Simulation summary

SevenNet-l3i5 (machine-learned potential) run on Li2InCl5 (I4/m) finished: lowest optical-branch frequency at the BZ center (negative for an imaginary mode) = -88.50 cm-1